Simulation summary

compound	symmetry	theory	result
monoclinic BaWF5	C2/c	r²SCAN+U	mean Bader basin volume (Ba) 25.4 Å³; mean Bader basin volume (W) 14.7 Å³; mean Bader basin volume (F) 17.1 Å³
hexagonal FrAs4O6Cl	P6/mmm	r²SCAN+rVV10	energy above hull 0.0 meV/atom; density 4.70 g/cm³; formation energy with spin-orbit coupling -1.477 eV/atom
rhombohedral LaNi2Ir	R3m	r2SCAN	interband ε2 (0.5 eV) 34; interband ε2 (0.75 eV) 42; interband ε2 (1 eV) 41; interband ε2 (1.25 eV) 32; interband ε2 (1.5 eV) 25; interband ε2 (2 eV) 19
TiTaIn2	P4/mmm	r2SCAN	quadrupole coupling size (Ta) 1546 MHz; highest NQR line (Ta) 331 MHz; field gradient Vzz (In) -13.2 ×10²¹ V/m²; field gradient's asymmetry (In) 0.00; quadrupole coupling size (In) 247 MHz; highest NQR line (In) 41.2 MHz
PuZn2P2	P-3m1	r2SCAN	reflectance (450 nm) 40 %; reflectance (550 nm) 36 %; reflectance (633 nm) 32 %; reflectance (650 nm) 31 %
tetragonal Sr2NiPd3Sb4	P-4m2	r2SCAN	reflectance (450 nm) 33 %; reflectance (550 nm) 41 %; reflectance (633 nm) 54 %; reflectance (650 nm) 56 %
monoclinic RbSrNbS4	P21/m	r²SCAN+rVV10	formation energy -1.6 eV per atom
rhombohedral ZrTi4S8	R-3m	r2SCAN	log moment slope with log volume 6.94; hydrostatic bulk modulus 75.9 GPa